Computed values

Formula	Space group	Method	Mean electron effective mass [m_e]
NaAuS$_3$	C2/c	r²SCAN	0.54
K2PbF2Cl2	I4/mmm	r²SCAN	0.62